DFT results

When HgZn2SSe2 [Imm2] is calculated with DFT (r2SCAN), the conduction-band effective mass is 0.09 m₀.
When tetragonal rutile vanadium dioxide is calculated with LDA+U, the electronic density of states near the Fermi level (within about 0.4 eV) is 0.512 states/eV per atom, the spin polarization near E_F is 100 % and the largest on-site spin moment is 1.139 Bohr magnetons.
When the (100) surface of YCoRuGe2 [I-4m2] (10.1 Å film) is calculated with DFT (r2SCAN), the electronic density of states near the Fermi level (within about 0.2 eV) is 0.680 states/eV per atom.
When a (11-20) film of Ni2CuIn2 (about 8 Å thick (on the ordered crystal's own axes)) is calculated with DFT (r2SCAN), the computed band-gap energy is 0.00 eV.
We ran DFT-PBEsol on Cu substituting for Mg in MgZrPtPd [F-43m] (1 in 8) and found that its electronic density of states near the Fermi level (within about 0.4 eV) is 0.600 states/eV per atom.
When an Al substitutional on Ga in tetragonal GaHf2As3 [P-4m2, #115] (1 in every 8 substituted) is calculated with AM05 (remark: doubtful: it includes the strain energy of another functional's geometry), the substitution energy E_sub is 0.06 eV.
When a monoclinic Pt4La3Ge2(001) slab [C2/m, #12] (16.5 Å thick film) is calculated with DFT-PBEsol, the electronic density of states near the Fermi level (within about 0.2 eV) is 0.657 states/eV per atom.
We ran hybrid DFT (HSE06) on a Zr substitutional on Sc (site 2 of 2) in rhombohedral AlGa2Sc2N5 [R3m, #160] (1 in every 8 substituted) and found that its computed largest gap near E_F is 2.223 eV and its computed occupied-unoccupied gap is 0.000 eV.
When trigonal TaCs2Cl6 [P-3m1, #164] is calculated with DFT (r2SCAN), the formation energy per atom is -1.91 eV per atom. Experiment gives TaCs2Cl6 (Fm-3m) a formation enthalpy of -1711 kJ/mol (single crystal, 298 K).
We ran MS2 on a 2D sheet of monoclinic Sn3Nb2S6Se4 [Cm, #8] (2 ML) (remark: doubtful) and found that its ionisation energy is 5.59 eV.
When rhombohedral Au4YMg2Sr [R-3m, #166] is calculated with DFT (r2SCAN), the lattice constant a is 4.678 Å and the c-axis length is 28.84 Å.
When rhombohedral AgPd2La3 [R-3c, #167] is calculated with DFT (r2SCAN), the lattice constant a is 7.778 Å and the c-axis length is 19.65 Å.
When a tetragonal CoSrSi(100) slab [P4/nmm, #129] (5.8 Å thick film) is calculated with PBEsol+DMFT, the long-time d-shell moment in the paramagnet (maximum over sites) is 0.145 Bohr magnetons, the highest instantaneous on-site magnetic moment of the d electrons is 1.361 Bohr magnetons and the quasiparticle mass renormalisation is 1.159.
We ran DFT-PBEsol on neutral Sn on the Ge site in monoclinic GeSi3C3Sn [Pm, #6] (32-atom host supercell, chemical potentials taken from the elemental phases) and found that its E_f is 1.65 eV.
We ran PET-OMAD-S (machine-learned potential) on monoclinic Ag8Li3 [C2/m, #12] and found that its isotropic shear modulus μ (Hill approximation) is 30.94 GPa, its VRH Young's modulus is 81.87 GPa, its maximum zone-centre phonon frequency ω_max of the modelled cell is 336.2 cm-1, its polycrystalline Poisson's ratio ν (Hill average) is 0.323, its isotropic aggregate V_P is 3.765 km/s and its polycrystalline transverse sound velocity is 1.925 km/s.
We ran r2SCAN+SOC on a tetragonal Nb4SiBi2(100) slab [I4/mcm, #140] (10.5 Å thick film) and found that its work function Φ is 4.21 eV.
When tetragonal MnTi4Te4 [I4/m, #87] is calculated with MACE-MPA-0 (machine-learned potential), the bulk elastic modulus is 57 GPa.
We ran DFT (r2SCAN) on a tetragonal ZnNi4(110) slab [I4/m, #87] (11.7 Å thick film) and found that its electronic density of states near the Fermi level (within about 0.2 eV) is 0.935 states/eV per atom, its spin polarization near E_F is -65.03 % and its largest on-site spin moment is 0.741 Bohr magnetons.
We ran MACE-MPA-0 (machine-learned potential) on Ni substituting for Cr (site 2 of 3) in Cr5B6 [Cmmm] (1 in 20) and found that its substitution energy E_sub is 1.27 eV.
When the (100) surface of orthorhombic CaVO3 [Pnma] (8.0 Å film) is calculated with hybrid DFT (HSE06), the ionisation energy is 5.36 eV.
We ran DFT-PBEsol on Si substituting for As (site 1 of 2) in In4P3As [P3m1] (1 in 6) and found that its computed occupied-unoccupied gap is 0.000 eV.
We ran DFT-PBEsol on orthorhombic MoYO3 [Pnma, #62] (remark: not the ground state) and found that its electronic density of states near the Fermi level (within about 0.4 eV) is 0.499 states/eV per atom, its spin polarization near E_F is 26.24 % and its largest on-site spin moment is 0.454 Bohr magnetons.
When neutral interstitial La in tetragonal Al2Zn2La [I4/mmm, #139] (25-atom host supercell, chemical potentials taken from the elemental phases) is calculated with hybrid DFT (HSE06) (remark: doubtful: it includes the strain energy of another functional's geometry), the E_f is 6.77 eV.
When the (010) surface of Cu2CdGeS3Se [Cm] (11.7 Å film) is calculated with DFT (LDA), the computed band-gap energy is 0.76 eV.